Simulation summary

crystal  space group  system  method  remark  result
Ba2MgSi2O7  P-421m  -  DFT (r2SCAN)  -  barium phonon band centre 106 cm-1; magnesium phonon band centre 349 cm-1; silicon phonon band centre 583 cm-1; oxygen phonon band centre 467 cm-1
triclinic W2La2O9  -  -  DFT (r2SCAN)  -  Δa/a0 in percent at a ΔV/V0 of 1% 0.17; percentage b-axis strain at 1% volumetric strain 0.54; percent c-axis strain at 1% volumetric strain 0.25
GaBa2SbO  P21/m, #11  holes  r²SCAN + spin-orbit coupling  The undoped crystal's own electrons and holes change the coefficient by 10 μV/K or more up to 10¹⁹ per cm³ at 600 K and up to 10²⁰ at 900 K, and the second set's often at heavier doping and lower temperature too. Those values, of which some even have their sign reversed, hang on the gap, and on giving electrons and holes the same relaxation time. r2SCAN usually makes a gap too narrow. HSE06 gives these bands a gap of 0.51 eV  thermopower at room temperature for a doping level of 1e+18 cm⁻³ 513 uV/K; thermopower at room temperature for a doping level of 1e+19 cm⁻³ 318 uV/K; thermopower at room temperature for a doping level of 1e+20 cm⁻³ 137 uV/K; thermopower at room temperature for a doping level of 1e+21 cm⁻³ 26 uV/K
CuInMo2O8  C2/c  at 300 K  DFT (r2SCAN)  -  median phonon mean free path for heat conduction 15 nm; median group speed of heat-conducting phonon modes 2.6 km/s; median τ of heat-carrying phonons 5.7 ps